formula	symmetry	functional	remark	energy of formation [eV per atom]
NaBiZr2O6	Fm-3m	SCAN	doubtful: it includes the strain energy of another functional's geometry	-2.64